MS-B86bl run on K₂SnSe₃ (No. 2) finished: theoretical widest gap near the Fermi level = 2.203 eV, theoretical gap between filled and empty levels = 2.203 eV
HSE06 run on RbMg₄Bi₃ (No. 123), neutral V(Rb) defect, supercell size: 32 atoms finished: theoretical widest gap near the Fermi level = 1.002 eV, theoretical gap between filled and empty levels = 0.000 eV